DFT results

Q: What does rev-vdW-DF2 give for TiN(100) with Pt in place of one N atom 4.3 Å below the surface?
A: The Pt height above the topmost atoms of the clean surface is -4.16 Å, the Pt displacement from the ideal lattice site is 0.13 Å, the shortest d(Pt–Ti) is 2.34 Å, the QTAIM charge of Pt is -1.20 e and the maximum host-atom displacement is 0.43 Å.